Computed values

With DFT (r2SCAN), we obtain for Hf4GaBi (I422) a states at Fermi level with spin-orbit coupling of 0.33 per eV per atom.
With DFT (r2SCAN), we obtain for TaNbMo4 (No. 65) a states at Fermi level with spin-orbit coupling of 0.41 per eV per atom.
Calculations on NiPt8Ga2 (No. 12) with DFT (r2SCAN) yield a states at Fermi level with spin-orbit coupling of 0.75 per eV per atom.
With DFT (r2SCAN), we obtain for Zr2SnSb2 (No. 127) a states at Fermi level with spin-orbit coupling of 0.49 per eV per atom.
With DFT (r2SCAN), we obtain for Ca2Pd4InSb3 (No. 115) a states at Fermi level with spin-orbit coupling of 0.47 per eV per atom.
With DFT (r2SCAN), we obtain for SrLa2Pt2 (No. 127) a states at Fermi level with spin-orbit coupling of 0.82 per eV per atom.
Calculations on MgHf2Pt9 (No. 123) with DFT (r2SCAN) yield a states at Fermi level with spin-orbit coupling of 0.56 per eV per atom and a cohesive energy with spin-orbit coupling of 5.98 eV/atom.
With DFT (r2SCAN), we obtain for CuMnTeS (No. 160) a states at Fermi level with spin-orbit coupling of 0.48 per eV per atom.
With r2SCAN+rVV10, we obtain for PtRhTe2 (No. 160) a states at Fermi level with spin-orbit coupling of 0.54 per eV per atom.
With DFT (r2SCAN), we obtain for MgAu6Ge2 (No. 12) a states at Fermi level with spin-orbit coupling of 0.28 per eV per atom.
Calculations on SrPt2In4 (No. 62) with DFT (r2SCAN) yield a states at Fermi level with spin-orbit coupling of 0.40 per eV per atom.
Calculations on Ca2AuSi (No. 11) with DFT (r2SCAN) yield a states at Fermi level with spin-orbit coupling of 0.48 per eV per atom.
With DFT (r2SCAN), we obtain for NbRhIr2 (P4/mmm) a states at Fermi level with spin-orbit coupling of 0.37 per eV per atom and a cohesive energy with spin-orbit coupling of 6.74 eV/atom.
With DFT (r2SCAN), we obtain for HfAg4Zn5 (P4/mmm) a states at Fermi level with spin-orbit coupling of 0.33 per eV per atom.
With DFT (r2SCAN), we obtain for Nb14WPd (No. 65) a states at Fermi level with spin-orbit coupling of 0.94 per eV per atom.
Calculations on Mg8IrBi2 (No. 12) with DFT (r2SCAN) yield a states at Fermi level with spin-orbit coupling of 0.33 per eV per atom.